| Compound | System | Method | Remark | Result |
|---|---|---|---|---|
| bare cubic TaN(100), distorted | inhibitor layer of aniline (bound by aniline → C6H6N* + ½ H2), 1.54 nm² periodic slab model | optB88-vdW//r2SCAN+rVV10 | r2SCAN+rVV10 missed its lab check on layers' densities and losses; its electronic state is in doubt | coverage-dependent reaction energy per added molecule (0 to 0.6 molecules per nm²) -1.74 eV |
| clean Rh(111) surface | inhibitor layer of (dimethylamino)trimethylsilane (bound by SiMe3(NMe2) → SiC5H14N* + ½ H2), 0.99 nm² periodic slab model | optB88-vdW//r2SCAN+rVV10 | r2SCAN+rVV10 missed its lab check on layers' densities and losses; its electronic state is in doubt | coverage-dependent reaction energy per added molecule (0 to 1 molecules per nm²) -1.05 eV |
| clean Ru(101̄0) surface | inhibitor layer of butanethiol (bound by BuSH → C4H9S* + ½ H2), 0.92 nm² periodic slab model | r2SCAN+rVV10 | this method missed its lab check on layers' densities and losses; its electronic state is in doubt | coverage-dependent reaction energy per added molecule (0 to 1.1 molecules per nm²) -2.80 eV |
| clean Cu(111) surface | inhibitor layer of diethyl disulfide (bound by Et2S2 → 2 C2H5S*), 1.48 nm² periodic slab model | RPBE//r2SCAN+rVV10 | r2SCAN+rVV10 missed its lab check on layers' densities and losses | coverage-dependent reaction energy per added molecule (0 to 0.7 molecules per nm²) -0.79 eV |
| amorphous HfO2 with 6.7 OH per nm² | inhibitor layer of butylsilane (bound by SiH3(nBu) + H* → SiC4H11* + H2), 1.19 nm² cell | r2SCAN+rVV10 | this method missed its lab check on layers' densities and losses; one patch of a glass that a learned potential made; this layer may not form | coverage-dependent reaction energy per added molecule (0 to 0.8 molecules per nm²) -1.60 eV |
| TiN(111) terminated by a full O overlayer where the next N plane would sit, with one H per three O | inhibitor layer of 3-hexyne (bound by hexyne + H* → C6H11*), 1.62 nm² periodic slab model | optB88-vdW//r2SCAN+rVV10 | r2SCAN+rVV10 missed its lab check on layers' densities and losses | coverage-dependent reaction energy per added molecule (0 to 0.6 molecules per nm²) -1.47 eV |
| clean W(110) surface | inhibitor layer of pinacolborane (bound by HBpin → BC6H12O2* + ½ H2), 1.48 nm² periodic slab model | rev-vdW-DF2//r2SCAN+rVV10 | r2SCAN+rVV10 missed its lab check on layers' densities and losses | coverage-dependent reaction energy per added molecule (0 to 0.7 molecules per nm²) -1.23 eV |